First-principles data

Compound & Symmetry & System & Theory & Result \\
\hline
MgHg$_{2}$O$_{3}$ & Cmc2$_{1}$, #36 & temperature: 300 & Boltzmann equation in the hybrid HSE06 & orientationally averaged κ$_{ph}$ at T = 300 K from the BTE with HSE06 force constants 0.897 W/(m·K); lattice contribution to the thermal conductivity at 300 K, minimized over direction (Boltzmann equation, HSE06 hybrid functional) 0.74 W/(m·K); lattice thermal conductivity anisotropy ratio κ$_{max}$/κ$_{min}$ at 300 K (BTE, HSE06) 1.50; HSE06 mean relative line width of the phonon modes at 300 K from the Peierls-Boltzmann equation 7.02 %; fractional contribution of the wave-like channel to κ$_{ph}$ at T = 300 K (BTE, HSE06 force constants) 29.66 % \\
Nb2Cr2C3 & C2/m & (101) surface, no spin & DFT-PBEsol & γ$_{surf}$ 2.49 J m-2 \\